Task: estimate the r2SCAN meta-GGA result for a monoclinic In2Ge2O7(111) slab (O termination above InO, from the bulk band edges).
Answer: VBM depth below vacuum 7.76 eV

Q: What does r2SCAN meta-GGA give for a PbCaO3(010) slab (Pnma, #62) (O termination above Pb, from the bulk band edges)?
A: The VBM depth below vacuum is 6.31 eV.

Task: estimate the HSE06 hybrid DFT result for an Y3LaO6(110) slab (Ia-3, #206) (YO termination above O and Y2O2, from the bulk band edges).
Answer: VBM depth below vacuum 5.75 eV

Q: What does r2SCAN meta-GGA give for a Cd3O2S(010) slab (Cc, #9) (CdO termination above S, from the bulk band edges)?
A: The VBM depth below vacuum is 6.17 eV.

Q: What does HSE06 hybrid DFT give for a GeTe2(101) slab (I-42d, #122) (a half layer of Te termination above Te and Ge, from the bulk band edges)?
A: The VBM depth below vacuum is 5.03 eV.

Q: What does r2SCAN meta-GGA give for a VCa3N3(001) slab (Cmcm, #63) (VCa3N3 termination above VCa3N3, from the bulk band edges)?
A: The VBM depth below vacuum is 3.37 eV.

Q: What does HSE06 hybrid DFT give for a SrGeOSe2(001) slab (P212121, #19) (Se termination above Sr, from the bulk band edges)?
A: The VBM depth below vacuum is 5.95 eV.

Experiment gives FeSi2 (β, Cmce) an ionisation energy of 4.71 eV (n-type film, epitaxial on Si(111), photoelectron threshold).
Q: What does HSE06 hybrid DFT give for a β-FeSi2(001) slab (Fe termination above 2 Si, from the bulk band edges)?
A: The VBM depth below vacuum is 5.23 eV.